- YCuS2 (R-3m): r²SCAN + SOC valence spin splitting 0.00 meV, valence spin splitting coefficient α 0.00 eV Å, conduction spin splitting 0.00 meV, conduction spin splitting coefficient α 0.00 eV Å
- CuKI2Br6 (P-1, #2): r²SCAN + SOC valence spin splitting 0.00 meV, valence spin splitting coefficient α 0.00 eV Å, conduction spin splitting 0.00 meV, conduction spin splitting coefficient α 0.00 eV Å